Calculated properties

Compound, Symmetry, System, Theory, Remark, Result
ordered Sn0.5GeSi3.5C, Cm, -, PBEsol+D3(BJ), doubtful: it includes the strain energy of another functional's geometry, "E_mix (ref. Ge3Si7C2 and Sn3Si7C2, both Cm) 28.75 meV/atom"
aluminium sulfide, Cc, "neutral copper interstitial, 30-atom cell", r2SCAN meta-GGA, -, greatest distance moved by any host atom 0.126 Å
tin, -, "(001) surface slab, about 9 Å thick", WC, -, workfunction 4.04 eV
ordered In0.75Al0.25P0.75As0.25, R3m, "neutral aluminum vacancy, 32-atom cell", WC, "doubtful: the moment doesn't fit the electron count, so bands are partly filled on this k-mesh", total magnetic moment per cell 1.876 μB; largest on-site spin moment 0.297 μB
HfTi2N2O, I4mm, -, DFT-LDA, -, lattice constant a 3.048 Å; unit-cell edge length c 12.87 Å
(010)-oriented FeNiB2 surface, P2_1/m, 4.5 Å film, DFT (PBE), doubtful: it includes the strain energy of another functional's geometry, specific surface energy 3.09 J/m²
heazlewoodite (trinickel disulfide), -, "chlorine dopant on a sulfur site, under -3% of biaxial strain in the (0001) plane, 12.5% Cl", DFT-LDA, -, electronic density of states near the Fermi level (within about 0.4 eV) 0.557 states/eV per atom
sodium nitrite, Imm2, "neutral nitrogen vacancy, 32-atom cell", r2SCAN meta-GGA, -, average outward relaxation of the first-neighbor shell around the defect -0.556 Å; greatest distance moved by any host atom 0.917 Å
clinoenstatite-type magnesium metagermanate, -, "lithium dopant on a magnesium site (site 1 of 2), 12.5% Li", DFT (PBE), -, lattice constant a 9.681 Å; length of lattice vector b 9.137 Å; unit-cell edge length c 5.208 Å; average distance from the dopant site to its 6 nearest neighbors 2.144 Å; lattice volume change on a per-atom basis -0.062 %
SrMgSe2, P4/mmm, -, GW (G0W0 from PBEsol), -, calculated electronic band gap 1.83 eV
ZnSnO3, R3c, "Ga substituting for Zn, 1 in 8", DFT (PBE), -, energy of substitution -0.35 eV
zincblende tin carbide, F-43m, -, DFT (PBEsol), -, atomic volume 15.9 Å³ per atom